Calculated properties

DFT (r2SCAN) run on CuAlTeSe in Cc, (11-1) surface, ending in Se over Al, from the bulk band edges finished: conduction band minimum below the vacuum level = 3.58 eV
DFT (r2SCAN) run on cubic Laves phase GdAl2(100) slab, top layer 2 Al, then Gd finished: electron work function = 4.12 eV
r2SCAN with HSE06 band edges run on Sr2TiO(PO4)2 in Cc, no. 9, H interstitial (remark: further charges may be stable) finished: spectral width of the emission at T = 300 K (h⁺ capture, initial q = 0) = 0.73 eV
r2SCAN with HSE06 band edges run on CuScHfSe4 in Imma, no. 74, F atom occupying a Se lattice site, Wyckoff position 8i (0.24, 0.25, 0.01), at the chemical potential limit that most favours the defect (remark: further charges may be stable) finished: formation energy with the Fermi level at midgap = 1.10 eV
r2SCAN+rVV10 run on patronite vanadium tetrasulphide(10-1) slab in C2/c, no. 15, top layer S (out of 3 S), then 2 S (out of 3 S) and S finished: μ_loc (topmost V atoms) = 0.96 μB
hybrid DFT (HSE06) run on lead zirconium oxide(100) slab in Amm2, no. 38, top layer a half-occupied layer of PbO, then ZrO2, from the bulk band edges finished: conduction band minimum below the vacuum level = 2.56 eV
DFT (r2SCAN) run on Ba5Ag2(100) slab in C2/c, no. 15, top layer Ba, then Ag finished: Ba surface-atom displacement along the outward normal, referenced to the slab center = -0.23 Å
DFT (r2SCAN) run on Ca4PNSe in Cmcm, (010) surface, ending in Ca over Ca and PSe, from the bulk band edges finished: ionization potential = 3.21 eV
DFT (r2SCAN) run on TlCu4Se3(100) slab in P4/mmm, no. 123, top layer a half-occupied layer of Cu2Se2, then TlCu2Se finished: Cu surface-atom displacement along the outward normal, referenced to the slab center = -0.42 Å, Se surface-atom displacement along the outward normal, referenced to the slab center = 0.17 Å
DFT (r2SCAN) run on CuTa2(P2O7)3 in P21/c, no. 14 finished: volume = 13.1 A^3/atom
r2SCAN with HSE06 band edges run on zinc rhodate in Fd-3m, no. 227, vanadium atom occupying a Rh lattice site finished: photoluminescence linewidth at 300 K for recombination of a conduction-band electron with the defect in charge state +1 = 0.34 eV
DFT (r2SCAN) run on scandium(III) oxide in Ia-3, no. 206, V_{O}-mediated Cl_{O} diffusion, bixbyite, charge state +3 finished: energy barrier for three-dimensional migration = 2.08 eV, energy of the highest saddle point for an impurity jump = 2.08 eV
DFT (r2SCAN) run on Rh3P2(001) slab in P-4m2, no. 115, top layer Rh, then P finished: surface energy γ = 1.86 J/m2
hybrid DFT (HSE06) run on triclinic tungstic oxide in P-1, no. 2, C atom occupying an O lattice site, atomic position 2i: 0.22, 0.03, 1.01 (remark: further charges may be stable) finished: (4+/3+) level relative to the valence band maximum = 2.82 eV, (4+/3+) level's depth below the conduction band minimum = 0.15 eV, (3+/2+) level relative to the valence band maximum = 2.89 eV, (3+/2+) level's depth below the conduction band minimum = 0.08 eV, (2+/+) level relative to the valence band maximum = 2.93 eV, (2+/+) level's depth below the conduction band minimum = 0.04 eV
r2SCAN with HSE06 band edges run on CaZr2TeO8 in Cmmm, no. 65, Zr vacancy finished: ZPL position for electron capture by a center of charge -1 = 2.27 eV, Franck-Condon shift dFC for capture of an electron by a center of charge -1 = 1.40 eV, average phonon energy ⟨ħω⟩ for electron trapping at a defect of charge -1 = 83 meV, lower bound on the Huang–Rhys factor S for electron capture in charge state -1 = 16.8, classical nonradiative multiphonon (NMP) barrier for electron capture in charge state -1 = 0.14 eV, PL peak position for radiative electron capture by the -1 charge state = 0.87 eV
r2SCAN+rVV10 with HSE06 band edges run on boron disulfide in P21/c, no. 14, H interstitial finished: no. of unpaired e⁻ (charge +1) = 0.00, no. of unpaired e⁻ (charge 0) = 1, no. of unpaired e⁻ (charge -1) = 0.00
r2SCAN+rVV10 with HSE06 band edges run on AgInTe2 in I-42d, In vacancy (remark: further charges may be stable) finished: no. of unpaired e⁻ (charge 0) = 1, no. of unpaired e⁻ (charge -1) = 0.00, no. of unpaired e⁻ (charge -3) = 0.00
DFT (r2SCAN) run on Sc2(SeO3)(SeO4)(TeO3) in P21/c, no. 14, (100) face, top layer a half-occupied layer of O, then a half-occupied layer of O and Te finished: calculated Eg,surf = 4.28 eV
r2SCAN with HSE06 band edges run on MgCdSi2As4 in I-4, no. 82, P atom occupying a Si lattice site, Wyckoff position 2d (0, 0.5, 0.75), growth conditions most favorable for the defect (remark: further charges may be stable) finished: formation energy with the Fermi level at midgap = 1.21 eV
r2SCAN with HSE06 band edges run on Y2Mo3O12 in Pba2, F on O's site, site 4c at 0.18 0.37 0.64 finished: no. of unpaired e⁻ (charge +1) = 0.00, no. of unpaired e⁻ (charge 0) = 1
r2SCAN+rVV10 with HSE06 band edges run on K2GeSe3 in P-1, no. 2, As atom occupying a Se lattice site, atomic position 2i: 0.28, 0.96, 0.47 finished: spectral width of the emission at T = 300 K (h⁺ capture, initial q = -1) = 0.36 eV
r2SCAN with HSE06 band edges run on cotunnite hafnium dioxide, native Hf interstitial (remark: further charges may be stable) finished: no. of unpaired e⁻ (charge +4) = 0.00, no. of unpaired e⁻ (charge +3) = 1, no. of unpaired e⁻ (charge +2) = 0.00
hybrid DFT (HSE06) run on Ca2Zr7O16(01-12) slab in R-3, no. 148, top layer O, then O, O, Zr and Ca, from the bulk band edges finished: conduction band minimum below the vacuum level = 2.63 eV
r2SCAN with HSE06 band edges run on NaNO in P21/c, no. 14, S atom occupying an O lattice site, 4e (0.03, 0.15, 0.86), μi from equilibrium with the host's decomposition phases (remark: further charges may be stable) finished: formation energy with the Fermi level at midgap = 6.58 eV